Calculated properties

## Al₃As₂InP₂ (R3m), -2.25% biaxial strain in the (0001) plane
PET-MAD-S 1.6 (machine-learned potential) results
strain energy Es: 11.61 meV per atom
direction-averaged in-plane stress σip (positive for tension): -3.724 GPa

## 1T-HfSe2 (P-3m1), -1% biaxial strain in the (0001) plane
PET-MAD-S 1.6+D3(BJ) (machine-learned potential) results
strain energy Es: 2.127 meV per atom
direction-averaged in-plane stress σip (positive for tension): -1.403 GPa

## ClInO, ultrathin sheet, +2.4% biaxial strain in its plane
optB88-vdW results
strain energy Es: 10.05 meV per atom
avg. in-plane σ2D (tension > 0): 2.615 N/m

## AsIn₃P₂ (Cm), -3% biaxial strain in the (001) plane
GFN1-xTB (tight binding) results
strain energy Es: 14.95 meV per atom
direction-averaged in-plane stress σip (positive for tension): -2.924 GPa